1. bromellite (BeO), Hf(Be), charge state +2: GGA-PBEsol (remark: rough, as a distortion around the defect is nearly unstable) k_stretch(Hf–O) for the 3 nearest O atoms 25.1 eV/Å², Hf–O stretching force constant for the 4th nearest O atom 19.9 eV/Å²